DFT results

m-hafnium oxide, substitutional Ca impurity at the Hf site neighboring a substitutional C impurity at the O site (Ca_Hf–C_O), net charge -1, oxygen site of coordination number 3, defect symmetry C1 | HSE06 at r²SCAN's lattice | C–O bond length at the defect: 1.461 Å
bare Mo(110), C atom (bonded to O and Ru, and to 3 Mo of the surface) of intact adsorbed RuCpEt(CO)2, coverage 0.89 per nm² | r²SCAN+rVV10 | interatomic distance between bonded C and O atoms: 1.34 Å | interatomic distance between bonded C and Ru atoms: 2.05 Å | shortest C(adsorbate)–Mo(surface) bond length: 2.05 Å | maximum bond length r_max(C–Mo_surf): 2.38 Å | z − z(top heavy atom of the adsorbate-free surface): 1.4 Å
alpha-quartz silica, substitutional Mg impurity at the Si site neighboring a substitutional C impurity at the O site (Mg_Si–C_O), defect charge 0, C1 point symmetry | HSE06 at r²SCAN's lattice (remark: the ground state's spin is unsure) | C–O bond length at the defect: 1.353 Å
Ru(0001), with a quarter layer of O in hcp hollows (2×2), C atom (in C5CrO5; bonded to O and Cr; one of 3 alike) of reacted Cr(CO)6 (split into C5CrO5 (on Ru) and CO (on Ru)), coverage 0.99 per nm² | r²SCAN+rVV10 (remark: other products may be lower) | interatomic distance between bonded C and O atoms: 1.14 Å | interatomic distance between bonded C and Cr atoms: 1.90 Å | z − z(top heavy atom of the adsorbate-free surface): 2.2 Å
clean (010)-oriented NiSi surface (Pnma convention, b shorter than a and c), C atom (bonded to O and S, and to Si of the surface) of intact adsorbed COS, adsorbate coverage of 0.89 per nm² | r²SCAN+rVV10 (remark: the thin slab distorts; the surface is metastable, as it has a lower form) | interatomic distance between bonded C and O atoms: 1.31 Å | interatomic distance between bonded C and S atoms: 1.75 Å | length of the C-Si bond to the substrate: 1.90 Å | z − z(top heavy atom of the adsorbate-free surface): 1.3 Å